Calculated properties

Crystal & Space group & Case & Theory & Result \\
\hline
MgSnSi2O7 & C2 & - & r2SCAN meta-GGA & volume per atom 11.3 Å³/atom \\
HfSe$_{8}$Ti$_{2}$Zr & - & two-dimensional crystal, uniaxially strained in-plane by +0.5%, normal to a shortest lattice vector & PET-OMAD-S (machine-learned potential) & E$_{strain}$ 0.203 meV/atom; σ$_{2D}$ (uniaxial, tensile positive) 0.323 N/m \\
CuGaMg$_{2}$Se$_{4}$ & Aem2, No. 39 & - & r2SCAN meta-GGA & ΔE$_{f}$ -0.99 eV/atom \\
HfMo$_{4}$O$_{16}$Zr & C2, No. 5 & -1% biaxial strain parallel to (001) & HSE06 hybrid DFT & E$_{onset}$ (α = 10 μm⁻¹) 4.718 eV; optical reflectance for 589 nm light 14.79 %; RI at 589 nm 2.250; imaginary part of the refractive index at 589 nm 0.000; RI at 193 nm 2.451; imaginary part of the refractive index at 193 nm 1.545 \\